First-principles data

r²SCAN+U+rVV10 gives InMoO3 (No. 11) a ΔEf of -1.8 eV per atom. r2SCAN meta-GGA predicts that cubic LaAlO3 (No. 221) has a clamped-ion permittivity ε∞ computed with the r2SCAN functional of 4.45. When LaAlO3 (phase not stated) is measured, the electronic permittivity is 4. r²SCAN+rVV10 predicts that Tl3InO6 (No. 148) has a volume per atom of 14 Å³/atom. r2SCAN meta-GGA predicts that Os at infinite dilution in Nb15OsB16 (No. 35) has an impurity solution enthalpy of 0.95 eV, a dopant solution energy at the solubility limit of 1.02 eV, a ΔV per solute atom of -4.1 Å3 and a vacancy–solute binding energy Eb of 1.10 eV. r²SCAN+rVV10 predicts that the (321) surface of La4Rh3 (No. 220) (remark: perhaps lowered by a distortion) has an E_surf of 1.1 J m⁻². HSE06 hybrid DFT predicts that Ag2O3 (No. 43) has a theoretical direct gap Eg^dir of 2.12 eV, a theoretical band-gap energy (incl. SOC) of 1.91 eV, a theoretical density of 6.90 g/cc and an energy relative to competing phases of 318 meV per atom. In the lab, it shows a density of 7.084 g/cm³. HSE06 hybrid DFT predicts that Gd7Ni8TiO16 (P-1) (remark: the magnetic order is undecided) has a maximum on-site magnetic moment of 6.87 μB, a magnetic polarization J of 1.01 T and a min(E_non-FM) − EFM of -4 meV per magnetic atom. RPBE gives the (001) surface of Nd5Rh8Sn15 (Pm) a ΔE_H (RPBE) of -0.03 eV. r2SCAN meta-GGA gives Nb3Fe8Pt (No. 160) a compression modulus of 182 GPa. r2SCAN meta-GGA predicts that the (100) surface of Er3Cu3Sb4 (I-43d) (remark: may be polar) has an E_surf of 1.1 J m⁻². DFT (PBEsol) gives Ti6Ge5 (No. 72) a theoretical energy band gap of 0.0 eV. r2SCAN meta-GGA gives a dilute Mn solute in MnAg20Au15 (Pmm2) (remark: with the Mn on Ag) an impurity solution enthalpy of -0.32 eV, a dopant solution energy at the solubility limit of 0.35 eV, a ΔV per solute atom of -1.3 Å3 and a vacancy–solute binding energy Eb of 0.05 eV.